DFT results

Crystal; Symmetry; Method; ρ0 × λ (∥ c) [10⁻¹⁶ Ω m²]
LaZnSi; I41md; r2SCAN; 21.58